Calculated properties

NaCuO (I4/mmm), +2% biaxial strain in the (001) plane, other dimensions held by MACE-MPA-0 (machine-learned potential) → elastic strain energy 4.196 meV/atom, average in-plane normal stress (+ tensile, − compressive) 2.001 GPa
In3Ga2Al2As7 (R3m), -1% biaxial strain in the (0001) plane by PET-OMat-S (machine-learned potential) → volume 25.8 Å³ per atom
fluorite-type NiSi2 by PBE → formation enthalpy -0.34 eV/atom [measured: formation enthalpy = -86.5 kJ/mol (298 K)]
trigonal ordered MoSe0.5Te1.5 (P3m1, trigonal), (0001) plane strained biaxially by -0.5% by HSE06 → theoretical band gap 1.08 eV